NaHSe (sodium hydroselenide) [C2/m] by LDA (remark: doubtful: it relaxed to a cell whose proportions differ from the given one's by over 8%) => formation energy per atom -0.55 eV per atom; vs lab value: NaHSe (II, R-3m): formation enthalpy -27.8 kcal/mol